WC predicts that Cu_i (q = 0) in CuAsSe (Pnma, No. 62) (24-atom supercell, referenced to the pure elements) (remark: doubtful: it includes the strain energy of another functional's geometry) has a formation energy of 1.1 eV.

optB88-vdW predicts that v_Te (q = 0) in Pd9TiTe2 (P4/mmm, No. 123) (24-atom supercell, referenced to the pure elements) (remark: doubtful: it includes the strain energy of another functional's geometry) has a formation energy of 1.3 eV.

DFT-r2SCAN predicts that a neutral Zn vacancy (next to 3 S and 1 Se) in CdZn2S2Se (R3m) (24-atom cell, from the pure elements) has a formation energy of 3.9 eV.

DFT-PBEsol predicts that Li_i (q = 0) in ZrPbTl2S4 (C2/c, No. 15) (32-atom supercell, referenced to the pure elements) has a formation energy of -0.1 eV.

BEEF-vdW predicts that v_Ir (q = 0) (5-fold site) in Sn4PtIr3La2 (P-4m2, No. 115) (30-atom supercell, referenced to the pure elements) (remark: doubtful: it includes the strain energy of another functional's geometry) has a formation energy of 0.6 eV.

PET-OMat-S+D3(BJ) (machine-learned potential) gives Al_As (q = 0) (next to 1 Al, 1 Ga and 2 In) in Al3GaIn2As6 (P31m, No. 157) (36-atom supercell, referenced to the pure elements) a formation energy of 2.6 eV.

MACE-MPA-0+D3(BJ) (machine-learned potential) gives v_Hg (q = 0) (site 3 of 3) in Hg5CdS6 (P1, No. 1) (24-atom supercell, referenced to the pure elements) a formation energy of 2.3 eV.

DFT-PBEsol predicts that v_In (q = 0) in In2CuPd9 (P4/mmm, No. 123) (24-atom supercell, referenced to the pure elements) has a formation energy of 3.5 eV.

DFT-r2SCAN gives a neutral Al vacancy in AgCd2AlSe4 (I-42m) (32-atom cell, from the pure elements) a formation energy of 5.3 eV.

r²SCAN+D3(BJ) gives H_i (q = 0) in Sb4O5Br2 (P2_1/c, No. 14) (44-atom supercell, referenced to the pure elements) (remark: doubtful: it includes the strain energy of another functional's geometry) a formation energy of 1.6 eV.

DFT-HSE06 predicts that C_i (q = 0) in Ni2RhTa (Amm2, No. 38) (32-atom supercell, referenced to the pure elements) (remark: doubtful: it includes the strain energy of another functional's geometry) has a formation energy of 1.5 eV.

DFT-HSE06 gives a neutral Sc interstitial in Sc2NiIn (P4/mmm) (32-atom cell, from the pure elements) (remark: doubtful: it includes the strain energy of another functional's geometry) a formation energy of 3.7 eV.

WC gives v_Al (q = 0) (next to 1 As and 3 P) in Al3GaP2As2 (P3m1, No. 156) (32-atom supercell, referenced to the pure elements) (remark: doubtful: it includes the strain energy of another functional's geometry) a formation energy of 4.6 eV.

PET-OMat-S (machine-learned potential) gives a neutral Nb vacancy in Nb2Cr3Si (P63/mmc) (36-atom cell, from the pure elements) a formation energy of 4.0 eV.

DFT-HSE06 predicts that a neutral C interstitial in HfZr3NbN5 (I4mm) (50-atom cell, from the pure elements) (remark: doubtful: it includes the strain energy of another functional's geometry) has a formation energy of 5.7 eV.

DFT-PBEsol gives O_i (q = 0) in CuSrO6I (P312, No. 149) (27-atom supercell, referenced to the pure elements) (remark: doubtful: two programs disagree under PBEsol) a formation energy of 1.2 eV.

DFT-PBEsol gives a neutral N interstitial in Ca2Mg3Zn (P63/mmc) (36-atom cell, from the pure elements) a formation energy of -1.1 eV.

DFT-r2SCAN gives v_Cr (q = 0) in GaZnCr4S8 (I-4m2, No. 119) (28-atom supercell, referenced to the pure elements) a formation energy of 2.6 eV.

DFT-r2SCAN predicts that a neutral S vacancy (site 1 of 5) in Cd8S7Se (Pmm2) (32-atom cell, from the pure elements) has a formation energy of 3.3 eV.

DFT-PBEsol gives v_B (q = 0) in B4PAsSb2 (I-42m, No. 121) (32-atom supercell, referenced to the pure elements) (remark: doubtful) a formation energy of 1.2 eV.

DFT-PBEsol predicts that a neutral N vacancy in LaZrN2 (R-3m) (28-atom cell, from the pure elements) has a formation energy of 3.4 eV.

mBEEF predicts that Ni_Pt (q = 0) (next to 3 In, 4 La, 1 Ni and 3 Pt) in In2NiPt3La2 (P3m1, No. 156) (32-atom supercell, referenced to the pure elements) (remark: doubtful: it includes the strain energy of another functional's geometry) has a formation energy of 1.2 eV.

DFT-PBEsol gives v_Pt (q = 0) (next to 4 Ni and 8 Pt) in NiPt2Fe (P4mm, No. 99) (32-atom supercell, referenced to the pure elements) a formation energy of 1.6 eV.

DFT-PBEsol gives a neutral Al interstitial in Ga7AlN6P2 (P3m1) (48-atom cell, from the pure elements) a formation energy of 0.9 eV.

DFT (LDA) gives a neutral Al vacancy (next to 2 Al, 2 As and 4 P) in Al2PAs (C2/m) (32-atom cell, from the pure elements) (remark: doubtful: it includes the strain energy of another functional's geometry) a formation energy of 1.8 eV.

DFT-r2SCAN gives a neutral Cu interstitial in Ga3Al2P3Sb2 (Cm) (30-atom cell, from the pure elements) a formation energy of 2.0 eV.

DFT-r2SCAN gives v_Ca (q = 0) (next to 8 Ca and 6 In) in In3Ca4 (R-3, No. 148) (28-site supercell, μ_In at the In-rich limit) a formation energy of -0.5 eV.

BLYP predicts that a neutral Se vacancy (next to 1 Cu and 3 Ti) in CuTi4InSe8 (I-4m2) (28-atom cell, from the pure elements) (remark: doubtful: it includes the strain energy of another functional's geometry) has a formation energy of 2.3 eV.

DFT-HSE06 gives v_O (q = 0) (site 3 of 4) in α-niobium dioxide (I4_1/a, No. 88) (48-site supercell, μ_O at the O-rich limit) (remark: doubtful: it includes the strain energy of another functional's geometry) a formation energy of 6.3 eV.

DFT-PBEsol predicts that v_Pd (q = 0) in ZnPd2CoSc4 (R-3m, No. 166) (32-atom supercell, referenced to the pure elements) has a formation energy of 2.2 eV.

r²SCAN+SOC predicts that v_Ga (q = 0) (next to 2 N) in Al4Ga4N5As3 (Cm, No. 8) (32-atom supercell, referenced to the pure elements) has a formation energy of 0.9 eV.

DFT-r2SCAN predicts that v_Rh (q = 0) in Rh3Ta4 (P6/mmm, No. 191) (28-site supercell, μ_Rh at the Rh-rich limit) has a formation energy of 3.3 eV.